BeCdPb2As4 in I-4, -2.4% uniaxial strain along [110] by DFT (r2SCAN) -> length of lattice vector c 12.22 Å, calculated density 6.615 g/cm³, nearest-neighbor distance averaged over all atoms 2.426 Å, minimum first-shell distance around Cd 2.625 Å, longest Cd bond length in the first coordination shell 2.628 Å, average transverse strain 0.632 %